Computed values

formula & symmetry & functional & formation energy from the elements [eV atom⁻¹] \\
\hline
AlMoV$_{2}$ & #131 & GGA-PBEsol & -0.17 \\
IrCdRbI$_{3}$BrCl$_{2}$ & #1 & PET-MAD-S 1.6 (machine-learned potential) & -1.04 \\